First-principles data

Within r2SCAN meta-GGA, BaPtV<sub>2</sub>O<sub>8</sub> (C2/m) is found to have an electric field gradient V<sub>zz</sub> at Ba of -17.9 ×10²¹ V/m², an electric field gradient asymmetry η at the barium nucleus of 0.08, a Ba quadrupolar coupling magnitude of 102 MHz, a highest Ba NQR frequency of 51.2 MHz, an electric field gradient V<sub>zz</sub> at V of 0.71 ×10²¹ V/m² and an electric field gradient asymmetry η at the vanadium nucleus of 0.74.

Within r2SCAN+U, Pb2NiNpO8 (Cmmm) is found to have an electric field gradient V<sub>zz</sub> at Pb of 21.4 ×10²¹ V/m², an electric field gradient asymmetry η at the lead nucleus of 0.66, an electric field gradient V<sub>zz</sub> at Ni of 1.95 ×10²¹ V/m², an electric field gradient asymmetry η at the nickel nucleus of 0.87, a Ni quadrupolar coupling magnitude of 7.66 MHz and a highest Ni NQR frequency of 4.29 MHz.

Within r2SCAN+rVV10, KThSb<sub>2</sub>Se<sub>6</sub> (P2<sub>1</sub>/c) is found to have an electric field gradient V<sub>zz</sub> at K of 1.07 ×10²¹ V/m², an electric field gradient asymmetry η at the potassium nucleus of 0.31, a K quadrupolar coupling magnitude of 1.55 MHz, a highest K NQR frequency of 0.790 MHz, an electric field gradient V<sub>zz</sub> at Th of -10.6 ×10²¹ V/m² and an electric field gradient asymmetry η at the thorium nucleus of 0.65.

Sc<sub>2</sub>MgS (R-3m) was studied in r2SCAN meta-GGA, where its electric field gradient V<sub>zz</sub> at Sc equals 1.10 ×10²¹ V/m², its electric field gradient asymmetry η at the scandium nucleus equals 0.00, its Sc quadrupolar coupling magnitude equals 5.85 MHz, its highest Sc NQR frequency equals 1.25 MHz, its electric field gradient V<sub>zz</sub> at Mg equals -1.81 ×10²¹ V/m² and its electric field gradient asymmetry η at the magnesium nucleus equals 0.00.

Y3ZnSn3 (C2/m) was studied in r2SCAN meta-GGA, where its electric field gradient V<sub>zz</sub> at Zn equals 1.44 ×10²¹ V/m², its electric field gradient asymmetry η at the zinc nucleus equals 0.61, its Zn quadrupolar coupling magnitude equals 4.25 MHz and its highest Zn NQR frequency equals 1.20 MHz.

MgS<sub>2</sub>O<sub>6</sub>F<sub>2</sub> (P-3) was studied in r2SCAN+rVV10, where its electric field gradient V<sub>zz</sub> at Mg equals 0.051 ×10²¹ V/m², its electric field gradient asymmetry η at the magnesium nucleus equals 0.00, its Mg quadrupolar coupling magnitude equals 0.248 MHz, its highest Mg NQR frequency equals 0.074 MHz, its electric field gradient V<sub>zz</sub> at S equals 8.02 ×10²¹ V/m² and its electric field gradient asymmetry η at the sulfur nucleus equals 0.00.

Within r2SCAN meta-GGA, Ni2ZnAl (P4/mmm) is found to have an electric field gradient V<sub>zz</sub> at Ni of -0.12 ×10²¹ V/m², an electric field gradient asymmetry η at the nickel nucleus of 0.00, a Ni quadrupolar coupling magnitude of 0.466 MHz, a highest Ni NQR frequency of 0.233 MHz, an electric field gradient V<sub>zz</sub> at Zn of -0.30 ×10²¹ V/m² and an electric field gradient asymmetry η at the zinc nucleus of 0.00.

CuFeV<sub>2</sub>O<sub>7</sub> (C2) was studied in r2SCAN+U, where its electric field gradient V<sub>zz</sub> at V equals 4.91 ×10²¹ V/m², its electric field gradient asymmetry η at the vanadium nucleus equals 0.86, its V quadrupolar coupling magnitude equals 6.18 MHz and its highest V NQR frequency equals 1.22 MHz.

Ga<sub>4</sub>Cr<sub>2</sub>O<sub>9</sub> (P-3c1) was studied in r2SCAN+U, where its electric field gradient V<sub>zz</sub> at Cr equals 0.36 ×10²¹ V/m², its electric field gradient asymmetry η at the chromium nucleus equals 0.02, its Cr quadrupolar coupling magnitude equals 1.30 MHz and its highest Cr NQR frequency equals 0.650 MHz.

Ca<sub>2</sub>MgSn (P4/mmm) was studied in r2SCAN meta-GGA, where its electric field gradient V<sub>zz</sub> at Ca equals -0.61 ×10²¹ V/m², its electric field gradient asymmetry η at the calcium nucleus equals 0.42, its Ca quadrupolar coupling magnitude equals 0.603 MHz, its highest Ca NQR frequency equals 0.127 MHz, its electric field gradient V<sub>zz</sub> at Mg equals -1.26 ×10²¹ V/m² and its electric field gradient asymmetry η at the magnesium nucleus equals 0.00.

SrGeTe<sub>3</sub> (P2<sub>1</sub>/c) was studied in r2SCAN+rVV10, where its electric field gradient V<sub>zz</sub> at Sr equals 2.96 ×10²¹ V/m², its electric field gradient asymmetry η at the strontium nucleus equals 0.66, its Sr quadrupolar coupling magnitude equals 21.8 MHz, its highest Sr NQR frequency equals 3.51 MHz, its electric field gradient V<sub>zz</sub> at Ge equals -6.44 ×10²¹ V/m² and its electric field gradient asymmetry η at the germanium nucleus equals 0.55.

Within r2SCAN meta-GGA, La<sub>5</sub>CoAl<sub>2</sub> (Pbam) is found to have an electric field gradient V<sub>zz</sub> at Co of 13.5 ×10²¹ V/m², an electric field gradient asymmetry η at the cobalt nucleus of 0.03, a Co quadrupolar coupling magnitude of 137 MHz, a highest Co NQR frequency of 29.4 MHz, an electric field gradient V<sub>zz</sub> at Al of -0.75 ×10²¹ V/m² and an electric field gradient asymmetry η at the aluminum nucleus of 0.29.

DyRuSi (Pnma) was studied in r2SCAN meta-GGA, where its electric field gradient V<sub>zz</sub> at Ru equals 7.19 ×10²¹ V/m², its electric field gradient asymmetry η at the ruthenium nucleus equals 0.15, its Ru quadrupolar coupling magnitude equals 80.0 MHz, its highest Ru NQR frequency equals 23.9 MHz, its electric field gradient V<sub>zz</sub> at Si equals 2.16 ×10²¹ V/m² and its electric field gradient asymmetry η at the silicon nucleus equals 0.51.

Within r2SCAN+rVV10, CaSiSe<sub>3</sub> (P2<sub>1</sub>/c) is found to have an electric field gradient V<sub>zz</sub> at Ca of 3.70 ×10²¹ V/m², an electric field gradient asymmetry η at the calcium nucleus of 0.33, a Ca quadrupolar coupling magnitude of 3.65 MHz, a highest Ca NQR frequency of 0.773 MHz, an electric field gradient V<sub>zz</sub> at Si of -3.50 ×10²¹ V/m² and an electric field gradient asymmetry η at the silicon nucleus of 0.85.

Within r2SCAN+rVV10, SrSnSb (P4/nmm) is found to have an electric field gradient V<sub>zz</sub> at Sb of 26.0 ×10²¹ V/m², an electric field gradient asymmetry η at the antimony nucleus of 0.00, a Sb quadrupolar coupling magnitude of 342 MHz and a highest Sb NQR frequency of 103 MHz.

Within r2SCAN+rVV10, In(TeO<sub>3</sub>)F (P2<sub>1</sub>/c) is found to have an electric field gradient V<sub>zz</sub> at In of 4.74 ×10²¹ V/m², an electric field gradient asymmetry η at the indium nucleus of 0.82, an In quadrupolar coupling magnitude of 88.4 MHz, a highest In NQR frequency of 13.9 MHz, an electric field gradient V<sub>zz</sub> at Te of -50.1 ×10²¹ V/m² and an electric field gradient asymmetry η at the tellurium nucleus of 0.20.

Within r2SCAN meta-GGA, MnGa<sub>2</sub>S<sub>4</sub> (P-42m) is found to have an electric field gradient V<sub>zz</sub> at Mn of -2.89 ×10²¹ V/m², an electric field gradient asymmetry η at the manganese nucleus of 0.00, a Mn quadrupolar coupling magnitude of 23.0 MHz, a highest Mn NQR frequency of 6.91 MHz, an electric field gradient V<sub>zz</sub> at Ga of -0.52 ×10²¹ V/m² and an electric field gradient asymmetry η at the gallium nucleus of 0.86.

InO(OH) (Pmn2<sub>1</sub>) was studied in r2SCAN meta-GGA, where its electric field gradient V<sub>zz</sub> at In equals 4.21 ×10²¹ V/m², its electric field gradient asymmetry η at the indium nucleus equals 0.99, its In quadrupolar coupling magnitude equals 78.5 MHz, its highest In NQR frequency equals 12.0 MHz, its electric field gradient V<sub>zz</sub> at H equals 2.10 ×10²¹ V/m² and its electric field gradient asymmetry η at the hydrogen nucleus equals 0.07.

Sc<sub>2</sub>GaAlC (P4/mmm) was studied in r2SCAN meta-GGA, where its electric field gradient V<sub>zz</sub> at C equals 1.64 ×10²¹ V/m² and its electric field gradient asymmetry η at the carbon nucleus equals 0.00.

RaCaMgP<sub>2</sub> (Cmc2<sub>1</sub>) was studied in r2SCAN+rVV10, where its electric field gradient V<sub>zz</sub> at Ra equals -17.6 ×10²¹ V/m², its electric field gradient asymmetry η at the radium nucleus equals 0.41, its electric field gradient V<sub>zz</sub> at Ca equals 1.93 ×10²¹ V/m², its electric field gradient asymmetry η at the calcium nucleus equals 0.36, its Ca quadrupolar coupling magnitude equals 1.90 MHz and its highest Ca NQR frequency equals 0.402 MHz.

Within r2SCAN+rVV10, CaMn8S16 (P-3m1) is found to have an electric field gradient V<sub>zz</sub> at Ca of -2.49 ×10²¹ V/m², an electric field gradient asymmetry η at the calcium nucleus of 0.00, a Ca quadrupolar coupling magnitude of 2.45 MHz and a highest Ca NQR frequency of 0.525 MHz.

Within r2SCAN meta-GGA, Al<sub>4</sub>As<sub>2</sub>O<sub>9</sub> (Pbam) is found to have an electric field gradient V<sub>zz</sub> at As of -26.3 ×10²¹ V/m², an electric field gradient asymmetry η at the arsenic nucleus of 0.04, an As quadrupolar coupling magnitude of 198 MHz and a highest As NQR frequency of 99.0 MHz.

LaFe<sub>4</sub>Zn<sub>8</sub> (I4/mmm) was studied in r2SCAN meta-GGA, where its electric field gradient V<sub>zz</sub> at La equals 12.9 ×10²¹ V/m², its electric field gradient asymmetry η at the lanthanum nucleus equals 0.12, its La quadrupolar coupling magnitude equals 64.1 MHz, its highest La NQR frequency equals 13.7 MHz, its electric field gradient V<sub>zz</sub> at Fe equals -8.50 ×10²¹ V/m² and its electric field gradient asymmetry η at the iron nucleus equals 0.17.

Tl<sub>3</sub>PbNi<sub>2</sub>F<sub>9</sub> (P-3m1) was studied in r2SCAN+U, where its electric field gradient V<sub>zz</sub> at Pb equals -11.0 ×10²¹ V/m², its electric field gradient asymmetry η at the lead nucleus equals 0.00, its electric field gradient V<sub>zz</sub> at Ni equals 0.125 ×10²¹ V/m², its electric field gradient asymmetry η at the nickel nucleus equals 0.00, its Ni quadrupolar coupling magnitude equals 0.488 MHz and its highest Ni NQR frequency equals 0.244 MHz.